compound; symmetry; case; method; remark; result
AlNi; Pm-3m; vacancy-mediated migration of platinum, Al-site substitutional–vacancy pair, vacancy also on the Al site; RPBE on r2SCAN geometries; "not checked against measurements; an upper bound; activation energies built on it missed their lab check"; "migration barrier (in all three dimensions) 2.03 eV; top of the highest hop in which the guest moves (above the lowest guest-vacancy pair) 0.98 eV"
amorphous Na2Si2O5; -; reaction Na-O + H2O → Na-OH + H-O of one molecule with one Na-O bond, at one 2.2 Å bond picked as typical, with the attacked Na bonded to 6 O, and the leaving O to 1 Si and 3 Na at angles of 93°, 103° and 124° to the bond; rev-vdW-DF2 on r2SCAN+rVV10 geometries; "barely checked against measurements; a learned potential made the glass; other bonds change too; probably about 0.2 eV too low, to judge by coupled cluster on molecules; the search is unsure in glasses with a metal; the attacked bond doesn't fully break"; transition-state energy (relative to the free gas and the empty glass) 0.59 eV
wurtzite BeO; P63mc; H on O's site, charge -1, H relaxed off the site, like an interstitial beside a vacancy; r2SCAN; -; "distance from H to Be (the 2 nearest Be among the neighbors of H and of its starting site) 1.36 Å; stretching force constant between H and Be (the 2 nearest Be among the neighbors of H and of its starting site) 7.5 eV/Å²; distance from H to Be (the 3rd nearest Be among the neighbors of H and of its starting site) 1.58 Å; stretching force constant between H and Be (the 3rd nearest Be among the neighbors of H and of its starting site) 0.0 eV/Å²; distance from H to O (the 2 nearest O among the neighbors of H and of its starting site) 2.02 Å; stretching force constant between H and O (the 2 nearest O among the neighbors of H and of its starting site) 5.5 eV/Å²"
H-terminated Si(110); -; "reaction GaCl3(g) + H* → GaCl2* + HCl(g) (exchange with a surface group; the two bonds swap partners) at a surface Si atom, 1.25 nm² surface cell"; rev-vdW-DF2//r2SCAN+rVV10; not checked against measurements; adsorption energy before reaction (negative if bound) -0.54 eV
one Y adatom on unsupported graphene with a tri-vacancy; -; initial adsorption site, periodic layer of 69 atoms per supercell; r2SCAN+rVV10; -; work function (on the atom's side) 3.71 eV
the second intermediate in the aqueous cleavage of the Ti-N bond of Ti(OH)3-NHTi(OH)3 (a cluster model of the oxidised surface of a nitride of Ti) by HO2⁻ (keeping its O-O bond); -; "3 further explicit waters, etchant at 1 mol/L, a path on which the metal first binds the new group; at this point: with the bond whole and a new group other than water on the metal"; ωB97M-V/SMD//B3LYP-D4; -; "Ti-N Wiberg bond order (bond to the leaving group) 0.44; intrinsic atomic orbital charge on the central Ti 1.38 e; intrinsic atomic orbital charge on the leaving N -0.97 e"
atomic O adsorbed on bare NiSi(010), in the setting Pnma, whose b is the shortest axis; -; surface coverage 0.89 /nm²; r2SCAN+rVV10; "not checked against measurements; the thin slab distorts; the surface is metastable, as it has a lower form; a bond of the surface opens"; "adsorption energy (negative if bound) -6.55 eV; adsorption energy (against half a free O2 molecule) -3.72 eV"
gas-phase dissociative ionization e⁻ + AgCl(PMe3) → AgCl + PMe3⁺ + 2 e⁻; -; -; PBE0-D3(BJ)//ωB97X-D3(BJ); not checked against measurements; thermochemical threshold energy at 0 K 9.51 eV
bcc Nb; -; V_Nb-mediated Re_Nb diffusion, path: the lowest for long-range travel; r2SCAN; the same calculation in PBEsol missed its lab check; "lowest principal value of the saddle's elastic dipole less the ground state's orientation average (positive if it expands the crystal) -4.2 eV; middle principal value of the saddle's elastic dipole less the ground state's orientation average (positive if it expands the crystal) 1.8 eV; highest principal value of the saddle's elastic dipole less the ground state's orientation average (positive if it expands the crystal) 1.8 eV"
Al; Fm-3m; O_i-S_Al defect pair (S off-center), 108-site supercell, O–S distance 3.01 Å, 2 shared host neighbors, O coordinated by 4 Al and S by 5 Al; r2SCAN; "not checked against measurements; may include binding to the vacancy beside S"; binding energy (positive if they attract) 0.352 eV
tetragonal (P42/nmc) ZrO2 with Ce on 6.25% of the cation sites; -; clamped to the polar phase's (001) plane at +2% biaxial strain, in its own lowest orientation, one quasi-random Zr30Ce2O64 cell; r2SCAN+rVV10; the tetragonal cell is distorted, and is tetragonal only on average; "density 5.876 g/cm³; effective polar phonon frequency 340 cm-1"
adsorbed NH₃ on amorphous SiO₂ at an OH coverage of 4.1 groups per nm²; -; 0.69 intact molecules per nm²; r2SCAN+rVV10; "one small patch, and a learned potential made the glass; the surface is metastable, as it has a lower form"; "net Bader charge on the adsorbate 0.09 e; vacuum level shift on adsorption -0.04 eV"